Calculated properties

* isolated Cs⁰–Au⁰ atom pair, lowest electronic state found, relative to the separate atoms: scalar-relativistic r²SCAN (remark: not checked against measurements) E_int at R = 1.5 Å 39.60 eV, E_int at R = 1.6 Å 25.56 eV, E_int at R = 1.8 Å 9.985 eV, E_int at R = 2 Å 2.977 eV, E_int at R = 2.2 Å -0.252 eV, E_int at R = 2.4 Å -1.792 eV
* isolated Sr⁰–Hg⁰ atom pair, lowest electronic state found, relative to the separate atoms: scalar-relativistic MP2 (remark: not checked against measurements) E_int at R = 1.6 Å 25.39 eV, E_int at R = 1.8 Å 13.39 eV, E_int at R = 2 Å 7.315 eV, E_int at R = 2.2 Å 4.164 eV, E_int at R = 2.4 Å 2.248 eV, E_int at R = 2.6 Å 1.165 eV
* isolated Mo⁰–Os⁰ atom pair, lowest electronic state found, relative to the separate atoms: scalar-relativistic MP2 (remark: not checked against measurements; lacks spin-orbit coupling, which matters here; far from CCSD(T), as second order isn't enough) E_int at R = 1.4 Å 21.77 eV, E_int at R = 1.5 Å 8.634 eV
* isolated N⁰–Co⁰ atom pair, lowest electronic state found, relative to the separate atoms: scalar-relativistic Hartree-Fock (remark: not checked against measurements) E_int at R = 0.4 Å 767.6 eV, E_int at R = 0.45 Å 551.4 eV, E_int at R = 0.5 Å 391.4 eV, E_int at R = 0.6 Å 198.1 eV, E_int at R = 0.7 Å 105.6 eV, E_int at R = 0.8 Å 59.85 eV
* an isolated pair of neutral Sn atoms, lowest electronic state found, relative to the separate atoms: scalar-relativistic Hartree-Fock (remark: not checked against measurements) E_int at R = 0.8 Å 719.7 eV, E_int at R = 0.9 Å 462.3 eV, E_int at R = 1 Å 295.9 eV, E_int at R = 1.1 Å 188.1 eV, E_int at R = 1.2 Å 120.4 eV, E_int at R = 1.3 Å 78.15 eV
* isolated Rh⁰–Ba⁰ atom pair, lowest electronic state found, relative to the separate atoms: scalar-relativistic Hartree-Fock (remark: not checked against measurements) E_int at R = 0.8 Å 693.4 eV, E_int at R = 0.9 Å 441.8 eV, E_int at R = 1 Å 277.6 eV, E_int at R = 1.1 Å 173.3 eV, E_int at R = 1.2 Å 108.2 eV, E_int at R = 1.3 Å 67.72 eV
* an isolated pair of neutral Mn and Ga atoms, lowest electronic state found, relative to the separate atoms: scalar-relativistic ωB97M-V (remark: not checked against measurements) E_int at R = 1.2 Å 40.09 eV, E_int at R = 1.3 Å 25.85 eV, E_int at R = 1.4 Å 16.74 eV, E_int at R = 1.5 Å 10.90 eV, E_int at R = 1.6 Å 7.106 eV, E_int at R = 1.8 Å 3.021 eV
* isolated H⁰–Xe⁰ atom pair, lowest electronic state found, relative to the separate atoms: scalar-relativistic r²SCAN (remark: not checked against measurements) E_int at R = 0.05 Å 10036.1 eV, E_int at R = 0.07 Å 6263.5 eV, E_int at R = 0.1 Å 3635.7 eV, E_int at R = 0.125 Å 2520.3 eV, E_int at R = 0.15 Å 1847.5 eV, E_int at R = 0.2 Å 1110.1 eV